Simulation summary

r2SCAN+rVV10 predicts that Ge-doped t-Hf0.5Zr0.5O2 (P42/nmc, 6.25% Ge on cation sites) (epitaxially strained to the (111) plane of the polar phase at -1% biaxial strain, in its own lowest-energy orientation, single Hf15Zr15Ge2O64 SQS) (remark: this method missed its lab check; the tetragonal cell is distorted, and is tetragonal only on average) has an εr^S (static, mean) of 33.8, a static εzz at fixed strain, z along the film normal and the fourfold axis at about 55° to z of 33.3, a smallest principal component of the clamped static dielectric tensor of 19.0, an intermediate principal clamped static permittivity ε^S of 33.5 and an ε_max^S (static, largest principal value) of 49.0.